Calculated properties

CoRhIr (P3m1) | DFT (r2SCAN) | formation energy 0.03 eV per atom
NaLiZnH₄ (Cmcm) | DFT (r2SCAN) | formation energy -0.23 eV per atom